{"compound": "gaseous triazole⁺", "system": "doublet, cation of: 1,2,4-triazole", "method": "ωB97X-D3(BJ)", "Hirshfeld charge q(CH) per group [e]": 0.38, "lowest Hirshfeld charge q(N) among N atoms with no bonded H neighbors [e]": -0.12, "maximum Hirshfeld charge on a single N atom with no attached H [e]": 0.04, "net charge on the NH group from Hirshfeld population analysis [e]": 0.32, "net spin population on each CH unit in the Hirshfeld (stockholder) scheme": 0.29, "lowest Hirshfeld spin population on one N atom that bears no H": -0.03}